Computed values

According to PET-OMAD-S (machine-learned potential), trigonal Ba1 Bi1 Ga1 [P3m1] has a Voigt–Reuss–Hill shear modulus of 14.14 GPa, a Young's modulus (Voigt–Reuss–Hill average) of 36.70 GPa, an elastic modulus C11 of 52.15 GPa, an elastic modulus C12 of 20.33 GPa, an elastic modulus C13 of 24.73 GPa and an elastic modulus C33 of 33.56 GPa.

According to LDA, orthorhombic Hg1 S2 Se1 Zn2 [Imm2] has a conduction-band effective mass of 0.08 m_0.

At the HSE06 level, monoclinic Al2 Ca3 Ga1 Nb1 O14 Si2 [C2] shows a calculated VBM–CBM gap of 5.51 eV.

At the mBEEF level, ScNiCuAl [F-43m] shows a formation enthalpy of -0.55 eV/atom.

According to HSE06, monoclinic Au1 In1 Te4 [C2/m] (remark: without LO-TO splitting) has an ω_max(Γ) of 184 cm-1.

At the PET-MAD-S 1.6 (machine-learned potential) level, tetragonal Al3 Ru2 [I4/mmm] (remark: without LO-TO splitting) shows an ω_max(Γ) of 411 cm-1.

According to PET-OMAD-S (machine-learned potential), tetragonal Ag1 Na1 Te1 [P4/nmm] (remark: without LO-TO splitting) has an ω_max(Γ) of 144 cm-1.

At the SCAN level, Ag3Ga [Pm-3m] shows a density of electronic states g(E) within roughly 0.2 eV on either side of the Fermi level of 0.305 states/eV per atom and a mean Fermi speed of 11.71 10⁵ m/s.

At the HISS level, Ba2MoZnN [P4/mmm] shows a magnetic moment per atom of 0.45 Bohr magnetons per atom.

At the r2SCAN level, trigonal Na1 Rh1 Te2 [P-3m1] shows a cell volume per atom of 25.1 Å³/atom.

According to PBEsol, trigonal Cd2 Mg2 S1 Se3 [P3m1] (remark: without LO-TO splitting) has an ω_max(Γ) of 351 cm-1.

At the SevenNet-0 (machine-learned potential) level, rhombohedral Ga2 N1 P1 [R3m] (+3% biaxial strain in the (0001) plane, other dimensions held) shows a total energy per atom referenced to zero strain of 14.92 meV atom⁻¹ and a mean in-plane stress σ∥ (positive = tensile) of 4.683 GPa.

According to PBEsol, tetragonal In2 O5 Se1 Sr3 [P4/mmm] has a lowest zone-center optical phonon frequency (negative if imaginary) of -96.89 cm-1.

At the LDA level, TiVMo2O6 [R3] (remark: doubtful) shows a density of electronic states g(E) within roughly 0.2 eV on either side of the Fermi level of 0.615 states/eV per atom, a spin polarization around the Fermi energy of -31.63 % and a maximum spin magnetic moment on a single atom of 1.012 Bohr magnetons.

At the MACE-MPA-0 (machine-learned potential) level, Ba2CuNiGe6 [Amm2] (at 8 GPa) shows a lowest zone-center optical phonon frequency (negative if imaginary) of 75.00 cm-1.

According to r2SCAN+D3(BJ), trigonal Hf1 S5 Se1 Ti2 [P3m1] has a density of electronic states g(E) within roughly 0.2 eV on either side of the Fermi level of 0.100 states/eV per atom.